Computed values

compound & symmetry & case & theory & remark & result \\
\hline
pair of neutral Te and Cs atoms in vacuum & - & lowest electronic state found & scalar-relativistic r2SCAN & - & energy of the next electron configuration found above the lowest at 0.35 Å separation 0.46 eV; energy of the next electron configuration found above the lowest at 0.6 Å separation 0.68 eV; energy of the next electron configuration found above the lowest at 0.8 Å separation 0.23 eV; energy of the next electron configuration found above the lowest at 0.9 Å separation 0.47 eV; energy of the next electron configuration found above the lowest at 1 Å separation 0.60 eV; energy of the next electron configuration found above the lowest at 1.1 Å separation 0.48 eV \\
α-cristobalite SiO2(101) bearing 4.9 single silanols per nm², after substitution of 0.6 OH per nm² by Cl & - & reaction OH(surface) + HCl(g) → Cl(surface) + H2O(g), 1.63 nm² cell & r2SCAN+rVV10 & not checked against measurements & mean differential reaction energy over the range from zero to this coverage 0.17 eV \\
gaseous SnClBr2 & - & name: dibromochlorotin & r2SCAN-D4//ωB97X-D3(BJ) & not checked against measurements & vertical ionisation energy (VIE) 9.19 eV; adiabatic ionisation energy 8.47 eV; vertical electron affinity (VEA) 3.17 eV; adiabatic electron affinity 3.92 eV; VDE (anion) 4.24 eV \\
reaction MoH2Cp2* → MoHCp2* + H* on Mo(110) precovered with 4.6 H per nm² & - & 1.75 nm² cell & rev-vdW-DF2 & this method missed its lab check on clean surfaces' barriers; the clean surface's value is doubtful & difference in gas-referenced transition-state energy between the covered and clean surfaces (covered − clean) 0.03 eV \\
Cl at the Σ11 (113)[1-10] STGB of Rh (fcc) & - & substituting for Rh, 2.78 solute atoms per nm² & r2SCAN + Landauer transport & this method missed its lab check on pure metals' clean boundaries & additional specific resistance due to the solute 0.133 fΩ m²; specific resistance 0.327 fΩ m²; mean electron reflectance 43.6 %; Landauer G/A 1.333 ×10¹⁵ S/m² \\
dissociation of SiI3OC(CH3)(CHC(CH3)(O))* into acac* and SiI3* on Si-terminated CoSi2(111) & - & acac: acetylacetonate & harmonic transition-state theory on RPBE//rev-vdW-DF2 & only an estimate, as no saddle converged & log10 of the reverse reaction rate per site in s⁻¹ at unit coverages and 300 °C -5.0; log10 of the reactive sticking coefficient at 300 °C -20.2 \\
chlorinated monoclinic HfO2(-111), with 2.3 terminal Cl and 6.9 bridging Cl per nm² & - & one impact of a neutral 25 eV Ar atom, incident along the normal, aimed at a point 0.1 Å from the highest Hf atom, on a line that passes 0.10 Å from Hf at the top and 1.27 Å from O 1.5 Å below the top, slab at 0 K, depths below the host's highest atom, negative above it & r2SCAN molecular dynamics & one trajectory, not a mean & net potential-energy increase ΔEp after 1.2 fs -0.03 eV; net potential-energy increase ΔEp after 7.1 fs 0.04 eV; net potential-energy increase ΔEp after 13 fs 0.61 eV; net potential-energy increase ΔEp after 19.1 fs 2.65 eV; net potential-energy increase ΔEp after 25.6 fs 6.40 eV; net potential-energy increase ΔEp after 35.2 fs 18.41 eV \\
amorphous InGaZnO4 of low density (5.24 g/cm³) & - & O atom (bonded to 1 In and 2 Ga; 2.78 Å from the defect) at an O vacancy holding two H (charge +2; as one H on metal and a hydroxyl; the missing O was bonded to 2 Ga and 1 Zn; nearest metals Ga at 1.8 Å, Zn at 2.0 Å, Ga at 2.7 Å, Zn at 3.1 Å and Zn at 3.6 Å) & DFT (r2SCAN) & not checked against measurements; a learned potential made the glass; without the cell's charged background, about 0.2 eV higher per unit of positive charge; with the core hole its sign may differ & initial-state O 1s core-level shift (CLS) from the mean O binding energy in the defect-free film 0.08 eV; initial-state O 1s core-level binding energy shift relative to the same atom in the defect-free structure 0.10 eV \\
the gas-phase silylation Al(C2H5)3 + SiH4 → Al(C2H5)2(SiH3) + C2H6 & - & - & r2SCAN-D4//ωB97X-D3(BJ) & not checked against measurements & ΔH‡ (298 K, singlet path, vs. separated reactants) 88.8 kJ mol⁻¹ \\
IrAl & Pm-3m, no. 221 & N interstitial (N_i), most stable site, N taken from N2 gas & r2SCAN+rVV10 on rescaled r2SCAN geometries & not checked against measurements; the real crystal is probably full of vacancies, unlike this ideal one & E_sol (no ZPE) 3.26 eV; ΔE_sol (with r2SCAN ZPE correction) 3.28 eV \\
HfO2/GaAs(110) interface & - & Ga atom (bonded to 4 As at 2.47 to 2.49 Å; 2.8 Å into the GaAs from the interface) in a stack & r2SCAN ΔSCF on HSE06 geometries & atoms' shifts narrowly missed their lab check; one small model of the interface & Ga 2p binding energy shift relative to the average inside the GaAs layer -0.03 eV \\
Si0.5Ge0.5(100)-(2×1) with one F per dimer atom & - & etch step (*Ge)(*Si)SiF2 + HF(g) → (*Si)SiF3 + *GeH (HF breaking the Si-Ge back bond; once the site has reacted with 1 F2), at a site where one Si atom starts bonded to F at 1.59, F at 1.59, Si at 2.34, Ge at 2.38 Å, 1.22 nm² cell & r2SCAN+rVV10 & one random arrangement of the alloy & change in zero-point energy from the adsorbed state to the transition state -0.11 eV; zero-point contribution to the energy of the transition state above the separated reactants -0.04 eV; ZPVE correction to the adsorption energy before reaction 0.08 eV; ZPVE correction to ΔE_rxn (product relative to separated reactants) 0.03 eV \\
CH3CH* dissociation to CH3C* and H* on the Mo/N termination of β-Mo2N(001) & - & - & rev-vdW-DF2 & this method missed its lab check & activation energy from the adsorbed reactant 0.03 eV \\
Ca_ad on Ca-terminated C15-Al2Ca(311) & - & ideal cut, lowest-energy termination & RPBE + transition-state theory with r2SCAN vibrations & the same calculation in r2SCAN missed its lab check on pure metals' adatoms; this ideal face wouldn't be stable in equilibrium & log10 D_defect (cm²/s) at 300 °C, ∥ [0-11] -8.8; log10(δD_s / cm³ s⁻¹) at 100 °C along [0-11], stoichiometric crystal -23.2; log10(δD_s / cm³ s⁻¹) at 300 °C along [0-11], stoichiometric crystal -18.1; log10(δD_s / cm³ s⁻¹) at 400 °C along [0-11], stoichiometric crystal -16.6 \\
H2O on Si(111) terminated by one OH group per surface Si atom & - & coverage 0.87 per nm², intact & rev-vdW-DF2//r2SCAN+rVV10 & not checked against measurements; an idealized termination & Ead (negative values indicate attraction to the surface) -0.79 eV \\
hydroxyl-covered (0001) face of alpha-Al2O3 bearing 15.3 bridged OH groups per square nanometre & - & surface O atom (bonded to H and Al, and to Mo of the adsorbate; donating 2 H bonds to O; 0.7 Å above the adsorbate-free surface's top heavy atom) beside intact adsorbed MoOCl4, coverage 0.73 per nm² & PBEsol ΔSCF on r2SCAN+rVV10 geometries & its lab check passed, but had no case like this; a bond of the surface opens; less sure, as electrons probably drifted into a level that the hole pulls down & O 1s binding energy (referenced to the vacuum level of the adsorbate-free surface, calibrated to one measured line) 535.92 eV; O 1s core-level shift with respect to the substrate line 1.58 eV \\
amorphous Si3N4, surface groups: 4.3 NH2/nm² + 4.3 NH/nm² & - & reaction [C6H4N3]* + HfCp(NMe2)3 → NMe2* + [C6H4N3]Hf(C5H5)(NMe2)2 (HfCp(NMe2)3 = (cyclopentadienyl)tris(dimethylamido)hafnium) at a full inhibitor layer of benzotriazole (bound by benzotriazole + NH2* → C6H4N3* + NH3; 3.4 per nm²), 1.16 nm² cell & r2SCAN+rVV10 & not checked against measurements; from a constrained structure, not a true saddle; its edge-sharing tetrahedra may be unusually reactive; one patch of a glass that a learned potential made; the slab has a lower form & transition-state level, with the zero of energy at the separated reactants 4.29 eV; ΔE‡ (from the adsorbed state) 5.04 eV \\
TiSi (titanium monosilicide) & Pnma, no. 62 & off-center F on Ti's site & LAK + defect scattering theory & not checked against measurements; only the initial slope, as a whole at.% may add far less; another form has nearly the same energy & isotropic average of the dilute-limit defect resistivity per at.% 101 μΩ cm per at.% \\
cyclic adsorbate cyclo[CH2CH2CH2CH2CH2CH] on a Ru(10-11) slab & - & - & rev-vdW-DF2 & - & q_Bader(ads) -0.23 e; ΔΦ upon adsorption (1 adsorbate per 0.93 nm²) -1.03 eV; ω_max of the adsorbate (harmonic) 2967 cm^-1 \\
3C-silicon carbide & - & substitutional Nb on the C site (Nb_C), charge +1, Nb relaxed off the site & DFT (r2SCAN) & - & Nb off-site displacement Δr 0.96 Å \\
ML CuInP2S6 (CuInP2S6 prototype) & - & at +4% biaxial strain, in a form with the mobile ion in the middle plane, moved towards the phosphorus, on the polar form's lattice & DFT-LDA & not checked against measurements & energy measured from the polar state 277.93 meV per 10-atom cell \\
PtSi (platinum silicide) & Pnma, no. 62 & antisite disorder, long-range order parameter 0.50, where 1 is ordered and 0 random, atoms at rest, averaged over directions & r2SCAN + Kubo-Greenwood on PBEsol geometries & not checked against measurements; the perfect host distorts too; part may come from the host's own distortion; the lattice partly rebuilt itself on relaxing; a cell changed shape, which a film might not allow; not fully relaxed & electrical resistivity in the T → 0 limit 199 micro-ohm cm \\
gas-phase reaction Si(CH3)3(OC(CH3)(CHC(CH3)(O))) → Si(CH3)3(OH) + CH3C(O)CHCCH2 & - & - & PBE0-D3(BJ) & the same calculation in ωB97M-V missed its lab check on main-group barriers & enthalpy of activation at 298 K for a single step 298.4 kJ mol⁻¹; activation entropy of an individual reaction step at 298 K and 1 bar -10 J/(mol K) \\
organosilicate glass (SiCOH) with one methyl group to three Si (modelled as Si30C10O55H30) & - & reaction Si-CH3 + H2 → Si-H + CH4 of one molecule with one Si-CH3 bond, at one 1.83 Å bond picked as typical, with the attacked Si bonded to 3 O and 1 C, and the leaving C to 3 H and 1 Si at angles of 109°, 111° and 113° to the bond & r2SCAN on r2SCAN+rVV10 geometries & the same calculation in r2SCAN+rVV10 missed its lab check on reaction energies; the glass is a bond-switching model & final-state energy relative to the free reactant molecule and pristine glass (by-product in the gas phase, negative if exoergic) -0.15 eV \\